DFT results

Compound, Space group, measured, Theory, Magnetic moment per atom [μB/atom]
CoNi2, Cmcm, -, PBEsol+SOC, 0.98
lanthanum iron oxide (LaFeO3), Imma, "LaFeO3 (orthorhombic perovskite, Pnma): saturation moment per atom = 0.0088 μB (single crystal, in a saturating field, weak ferromagnetic moment of canted antiferromagnet, bulk)", r²SCAN, 0.98